Crystal  System  Theory  Remark  Result
Si0.5Ge0.5(100)-(2×1), with one H on each dimer atom  C atom (in C2H6Ga; bonded to 3 H and Ga; one of 2 alike) of reacted GaMe3 (split into C2H6Ga (on Ge) and CH3 (on Si)), coverage 0.82 per nm²  r²SCAN ΔSCF on r²SCAN+rVV10 geometries  not checked against measurements; one random arrangement of the alloy; other products may be lower  C 1s core-level shift (CLS) referenced to C with 3 H and one Ga as bonded neighbors in the free TMGa molecule -0.92 eV; initial-state part of the C 1s shift (relative to C bonded to 3 H and Ga in gaseous GaMe3) 0.68 eV; final-state (screening) part of the C 1s shift (relative to C bonded to 3 H and Ga in gaseous GaMe3) -1.60 eV
the aqueous cleavage of the Si-Si bond of Si(OH)3-SiH3 (a cluster model of silicon) by HF2⁻  no further explicit waters, etchant at 1 mol/L, associative path  DLPNO-CCSD(T)/CBS//B3LYP-D4 plus ωB97M-V/SMD solvation  this method missed its lab check; with so few waters the separated reactants lie too high, so the etchant seems too reactive  G(reactant complex) − G(separated reactants) at 25 °C -6.0 kJ mol⁻¹; ΔG‡(TS1) vs. separated reactants (Si–F formation, 25 °C) 25.6 kJ mol⁻¹; G_rel of the intermediate (adduct, 25 °C, separated reactants as reference) 10.7 kJ mol⁻¹; Gibbs energy at 25 °C of the second activated complex (Si–Si bond scission and 2 hydrogen transfers) taking the separated reactants as zero 34.8 kJ mol⁻¹; G_rel of the product complex (25 °C, reference: infinitely separated reactants) -106.1 kJ mol⁻¹
alpha-quartz SiO2  complex formed by a substitutional Mg impurity at the Si site and a substitutional S impurity at the O site, charge -2  r²SCAN  such values missed their lab check  initial-state O 1s core-level binding energy shift relative to the pristine crystal for an atom 3.9 Å from the defect center -1.75 eV; initial-state O 1s core-level binding energy shift relative to the pristine crystal for an atom 4.0 Å from the defect center -1.40 eV
GaEt3 adsorbed on fluorinated monoclinic HfO2(-111), with 18.3 F per nm²  coverage 0.76 per nm², intact  r²SCAN+rVV10  the surface is metastable, as it has a lower form  net charge of the adsorbed species by Bader partitioning 0.03 e; VL shift upon adsorption 0.09 eV